[DD-PBE0 on HSE06 geometries] diamond cubic Si (space group Fd-3m), S on Si's site next to Zn on Si's site, charge +1, spin 1/2, about Cs symmetry, nucleus: Si with 4 Si at 2.35 to 2.36 Å, 3.81 Å from the atom with the most spin, mean of 2 alike, the higher in isotropic coupling's size of 2 such (remark: probably depends on the cell's size; the isotropic part lacks core polarization): isotropic HFCC of ²⁹Si = -4.61 MHz, ²⁹Si dipolar hyperfine coupling T (A∥ = a_iso + 2T) = -2.77 MHz
[DD-PBE0 on HSE06 geometries] HfO2 (space group Pca21), Si on Hf's site next to a vacancy of O, charge -3, spin 1/2, on the O site with 3 Hf at a mean 2.10 Å, about C1 symmetry, nucleus: Si with 2 O at 1.76 to 1.79 Å and 2 Hf at 2.59 to 2.83 Å, part of the defect and with the most spin (remark: the electron may be partly the host's own; the isotropic part lacks core polarization): isotropic HFCC of ²⁹Si = -210 MHz, ²⁹Si dipolar hyperfine coupling T (A∥ = a_iso + 2T) = -25.6 MHz
[r2SCAN on HSE06 geometries] alpha-quartz SiO2, (Hf(Si)–Na(i)) defect complex, charge 0, spin 1/2, about C1 symmetry, nucleus: Si with 4 O at 1.58 to 1.64 Å, 3.52 Å from the atom with the most spin (remark: this charge is never the stable one; the isotropic part lacks core polarization): isotropic HFCC of ²⁹Si = -9.84 MHz, ²⁹Si dipolar hyperfine coupling T (A∥ = a_iso + 2T) = -0.79 MHz
[PBEsol on HSE06 geometries] β-Si3N4 (space group P6_3/m), Re(Si) center, charge +1, spin 1, about Cs symmetry, nucleus: Si with 4 N at 1.71 to 1.74 Å, 3.01 Å from the atom with the most spin, mean of 2 alike (remark: the isotropic part lacks core polarization): isotropic HFCC of ²⁹Si = -12.4 MHz, ²⁹Si dipolar hyperfine coupling T (A∥ = a_iso + 2T) = -1.28 MHz
[HSE] 4H-SiC (space group P6_3mc), substitutional F on the C site adjacent to substitutional vanadium on the Si site, 4H polytype, charge 0, spin 1, on the hexagonal site of Si and the quasi-cubic site of C, about Cs symmetry, nucleus: Si with 4 C at 1.85 to 1.91 Å, 3.09 Å from the atom with the most spin, mean of 2 alike (remark: the isotropic part lacks core polarization): isotropic HFCC of ²⁹Si = -17.8 MHz, ²⁹Si dipolar hyperfine coupling T (A∥ = a_iso + 2T) = -1.00 MHz
[HSE] hafnon (HfSiO4), (Si(Hf)–Ti(Hf)) defect complex, charge -1, spin 1/2, about Cs symmetry, nucleus: Si with 5 O at 1.69 to 1.94 Å and 1 Si at 2.55 Å, part of the defect, 3.31 Å from the atom with the most spin (remark: the isotropic part lacks core polarization): isotropic HFCC of ²⁹Si = -3.77 MHz, ²⁹Si dipolar hyperfine coupling T (A∥ = a_iso + 2T) = -0.76 MHz
[DD-PBE0 on HSE06 geometries] sinoite (Si2N2O), substitutional vanadium on the Si site, charge 0, spin 1/2, about C1 symmetry, nucleus: Si with 1 O at 1.62 Å and 3 N at 1.71 to 1.73 Å, 2.97 Å from the atom with the most spin (remark: the isotropic part lacks core polarization): isotropic HFCC of ²⁹Si = -14.5 MHz, ²⁹Si dipolar hyperfine coupling T (A∥ = a_iso + 2T) = -1.23 MHz
[HSE] zircon-type ZrSiO4, (Al(Si)–F(O)) defect complex, charge -1, spin 1/2, about Cs symmetry, nucleus: Si with 4 O at 1.61 to 1.63 Å, 3.67 Å from the atom with the most spin, mean of 2 alike (remark: the isotropic part lacks core polarization): isotropic HFCC of ²⁹Si = -0.14 MHz, ²⁹Si dipolar hyperfine coupling T (A∥ = a_iso + 2T) = -0.60 MHz